First-principles data

diamond cubic Si (space group Fd-3m), Sn(Si)-Pt(Si) pair, net spin 0 μB at charge +2 and 1 μB at charge +1
functional: DD-r²SCAN
mass-weighted displacement ΔQ between the charge states (+2/+1): 2.37 amu^½ Å
largest displacement of an atom between the charge states (+2/+1): 0.12 Å

InGaZnO4 (space group P2/m), V(O)-V(O) pair, with its cations ordered, on the O site with 2 Ga + 2 Zn neighbours at a mean 1.99 Å and the O site with 2 Ga + 2 Zn neighbours at a mean 1.99 Å, net spin 1 μB at charge +1 and 0 μB at charge 0, in a metastable form at charge +1
functional: HSE06
remark: one charge is never the lowest (negative U)
mass-weighted displacement ΔQ between the charge states (+1/0): 5.96 amu^½ Å
largest displacement of an atom between the charge states (+1/0): 0.26 Å